BaBO3 [P1], at 3 gigapascals
functional: r²SCAN
longest distance from B to its first shell of neighbours: 1.428 Å
change in volume: -8.180 %